Calculated properties

r2SCAN+rVV10 run on Ni interstitial impurity inside a free-standing trigonal-prismatic (2H) MoS2 monolayer (remark: the same atoms are lower as another defect; not checked against measurements) finished: E_f(q = 0), μ_Ni = μ(fcc Ni) = 6.53 eV
hybrid DFT (HSE06) run on free-standing 2H-WSe2 monolayer containing Nb_W beside V_Se (remark: not checked against measurements) finished: formation energy when neutral (from bcc Nb, bcc W and solid Se) = 1.93 eV
r2SCAN+rVV10 run on O adsorbed on free-standing single-layer 2H-MoTe2 (remark: the same atoms are lower as another defect; not checked against measurements) finished: E^f[D^0] with O2(g) as the reservoir = 0.08 eV
rev-vdW-DF2 run on h-BN (monolayer, free-standing), defect: Cr_B (remark: depends on the cell's size; a lower bound, as the guest's own compounds aren't counted; not checked against measurements) finished: neutral defect formation energy (B-rich, Cr from bcc Cr) = 4.98 eV, neutral defect formation energy (N-rich, Cr from bcc Cr) = 2.44 eV
rev-vdW-DF2 run on Sn on W's site in free-standing monolayer 2H-WS2 (remark: not checked against measurements) finished: formation energy when neutral (from α-Sn and bcc W) = 5.38 eV
hybrid DFT (HSE06) run on vacancy of Se beside a vacancy of Se across the layer in free-standing monolayer 2H-MoSe2 (remark: not checked against measurements) finished: formation energy for q = 0 with μ_Se = E(bulk Se) = 5.39 eV, neutral defect formation energy (Mo-rich) = 3.08 eV, neutral defect formation energy (Se-rich) = 5.39 eV
rev-vdW-DF2 run on Zn on Sn's site in free-standing monolayer SnSe (puckered) (remark: not checked against measurements) finished: formation energy when neutral (from hcp Zn and α-Sn) = 0.06 eV
rev-vdW-DF2 run on Zn replacing one Ge atom in isolated 1L puckered GeS (remark: not checked against measurements) finished: formation energy when neutral (from hcp Zn and diamond-structure Ge) = -0.38 eV